Computed values

ZnTe (F-43m) with I on 3.12% of the Te sites (5.6×10²⁰ cm⁻³), periodic array of neutral dopants, at the undoped r2SCAN+rVV10 lattice, no spin-orbit coupling by TASK on r2SCAN geometries (remark: the same calculation in HSE06 missed its lab check) -> Burstein–Moss shift of the undoped host at the same electron concentration in the rigid-band approximation 0.527 eV, electron optical mass (pristine host, rigid-band model, same carrier concentration) 0.271 mₑ, unscreened Drude plasma frequency of the pure host with equivalent rigid-band electron doping 1.68 eV
unsupported (101) thin film of I41/amd anatase TiO2 with a thickness of 6 metal-atom layers, 2×1 cell, bare, doped with 1 Mg for Ti and 1 O vacancy per 39 Å² cell, dopants in the outermost cation layer by r2SCAN+rVV10 (remark: not checked against measurements; the k-mesh can miss a band edge) -> E_vac − E_VBM at the surface closest to the dopants 7.15 eV, ionisation potential of the surface furthest from the dopants 7.66 eV, electron affinity Eea of the film face nearer the dopant atoms 4.53 eV, electron affinity of the far surface 5.05 eV, calculated VBM–CBM gap (counting any surface states) 2.61 eV
lone Hf adatom on the Ru(0001)-(1×1)-H surface with H at the fcc sites by r2SCAN+rVV10 (remark: this method missed its lab check on barriers; the adatom is metastable, as it's lower once it enters or rearranges the surface; it may sink or react before it hops) -> hopping barrier along the easiest diffusion direction 0.529 eV
amorphous In-Ga oxide (In:Ga = 1:2), O atom (bonded to 1 In and 2 Ga; 3.08 Å from the defect) at interstitial H (charge -1; as a hydroxyl; nearest metals Ga at 2.5 Å, Ga at 2.6 Å, In at 2.7 Å, In at 3.2 Å and Ga at 3.2 Å) by r²SCAN (remark: such values missed their lab check; a learned potential made the glass; metals trap two of the electrons, and in HSE06 such forms are almost never as stable as charge +1) -> ¹⁷O QCC (C_Q) 5.54 MHz, EFG asymmetry parameter η 0.20
clean Pt(111), ordered monolayer of the phosphonic acid C18H39O3P (R-PO(OH)2 → RPO3H* + ½ H2, R = octadecyl), 3.75 molecules per nm², 1 per cell by rev-vdW-DF2 (remark: this kind of calculation missed its lab check) -> d_SAM (top uncoated-surface atom to top adsorbate atom, excl. H) 17.9 angstrom
the aqueous cleavage of the Si-Si bond of SiF3-SiH(SiH3)2 (a cluster model of silicon) by F⁻, 3 further explicit waters, etchant at 1 mol/L, associative path by PBE0-D3(BJ)/SMD//B3LYP-D4 (remark: this method missed its lab check) -> G(first intermediate, adduct) − G(separated reactants) at 25 °C -22.7 kJ/mol, Gibbs free energy of TS2 (Si–O bond formation) relative to the separated reactants at 25 °C 1.9 kJ/mol, ΔG of the second intermediate vs. separated reactants (adduct, 25 °C) -4.4 kJ/mol, G(TS3) − G(separated reactants), Si–Si breaks, 25 °C 35.4 kJ/mol, free energy of the third intermediate, with the bond cleaved and a new group attached to the centre, with respect to the isolated reactants at 25 °C 10.0 kJ/mol, relative free energy of the product complex (PC) at 25 °C, with the sum of the isolated reactants set to zero -102.4 kJ/mol
diamond (carbon), O_{C}-Al_{C} pair, charge -2, spin 1/2, about C1 symmetry, nucleus: C with 3 C at 1.48 to 1.49 Å, with the most spin by DD-PBE0 on HSE06 geometries -> A_iso(¹³C) 162 MHz, ¹³C anisotropic hyperfine parameter b (A∥ = a + 2b) 68.9 MHz, integrated spin magnetization in the atom's Voronoi volume 0.578 electrons
clean Rh(111), C atom (in CO; bonded to O, and to Rh of the surface) of reacted Cr(CO)6 (split into C4CrO4 (on Rh) and 2 × CO (on Rh)), coverage 1.01 per nm² by RPBE ΔSCF on r2SCAN+rVV10 geometries (remark: not checked against measurements; other products may be lower) -> C 1s CLS with the bare substrate's work function added, vs. gaseous Cr(CO)6 (C site bonded to O and Cr) -2.44 eV